## ScAlCl6 (R3), neutral Al_Sc center, 32-atom simulation cell, with respect to the elemental phases
DFT-LDA results
remark: doubtful: it includes the strain energy of another functional's geometry
energy of formation: 2.40 eV

## MgRhCu2 (P4/mmm), neutral Va_Cu center, 32-atom simulation cell, with respect to the elemental phases
r²SCAN+SOC results
remark: doubtful: it includes the strain energy of another functional's geometry
energy of formation: 1.34 eV